Formula, Case, Method, Remark, Result
clean W(100) surface, "one impact of a neutral 15 eV He atom, θ = 0° from the surface normal, impact parameter b = 1.08 Å (W, top layer) and 1.44 Å (W, depth 1.5 Å), T_slab = 0 K, depth = 0 at the topmost host atom, negative above", r2SCAN molecular dynamics, "one trajectory, not a mean", total kinetic energy of the slab atoms after 87.8 fs 0.97 eV
Si(100)-2×1 fully covered by Cl-Si-Si-Cl dimers, "one impact of a neutral 5 eV H atom, incident along the normal, on a line that passes 1.91 Å from Si 1.2 Å below the top and 0.14 Å from Si 2.5 Å below the top, slab at 0 K, depths below the host's highest atom, negative above it", r2SCAN molecular dynamics, "one trajectory, not a mean", total kinetic energy of the slab atoms after 12.4 fs 0.00 eV; total kinetic energy of the slab atoms after 14.3 fs 0.00 eV; total kinetic energy of the slab atoms after 16.7 fs 0.20 eV; total kinetic energy of the slab atoms after 20.1 fs 0.72 eV; total kinetic energy of the slab atoms after 26.5 fs 0.53 eV; total kinetic energy of the slab atoms after 33.4 fs 0.29 eV
bare Pt(111), "one impact of a neutral 14.3 eV Xe atom, incident at 45° from the normal, on a line that passes 0.94 Å from Pt at the top and 1.90 Å from Pt at the top, slab at 0 K, depths below the host's highest atom, negative above it", r2SCAN molecular dynamics, "one trajectory, not a mean", total kinetic energy of the slab atoms after 90.4 fs 1.10 eV; total kinetic energy of the slab atoms after 101.5 fs 2.50 eV; total kinetic energy of the slab atoms after 130.6 fs 3.61 eV; total kinetic energy of the slab atoms after 170.1 fs 3.42 eV; total kinetic energy of the slab atoms after 228.3 fs 1.87 eV; total kinetic energy of the slab atoms after 267.2 fs 1.84 eV
bare monoclinic HfO2(-111), "one impact of a neutral 35 eV Ar atom, incident along the normal, on a line that passes 0.80 Å from O 1.2 Å below the top and 1.59 Å from Hf 1.2 Å below the top, slab at 0 K, depths below the host's highest atom, negative above it", r2SCAN molecular dynamics, "one trajectory, not a mean", total kinetic energy of the slab atoms after 40.1 fs 14.53 eV; total kinetic energy of the slab atoms after 79.4 fs 11.80 eV; total kinetic energy of the slab atoms after 119.8 fs 10.94 eV; total kinetic energy of the slab atoms after 175.9 fs 12.38 eV; total kinetic energy of the slab atoms after 211.9 fs 12.14 eV; total kinetic energy of the slab atoms after 253.9 fs 13.54 eV